According to DFT-r2SCAN, the (0 1 0) TiRu3O8 surface (space group Immm) has a work function Φ of 5.96 eV.
According to DFT-r2SCAN, the (1 0 1) LiCoB4 surface (space group Pbam) has a work function Φ of 4.43 eV.
According to r²SCAN+rVV10, the (1 2 1) Ti3Ru2OsP3 surface (space group Pnma) has a work function Φ of 4.32 eV.
According to DFT-r2SCAN, the (0001) Zr2CH2 surface (space group P-3m1) has a work function Φ of 3.63 eV.
At the DFT-r2SCAN level, the (3 1 1) Zr6In2N surface (space group Fm-3m) shows a work function Φ of 3.65 eV.
According to DFT-r2SCAN, the (101) surface of ZrWCo (space group Imma) has a work function Φ of 3.05 eV.
At the DFT-r2SCAN level, the (1 0 1) Mg5Tl2Ga surface (space group I4/mcm) shows a work function Φ of 3.81 eV.
According to DFT-r2SCAN, the (0001) CaCu2Si surface (space group P6_3/mmc) has a work function Φ of 2.70 eV.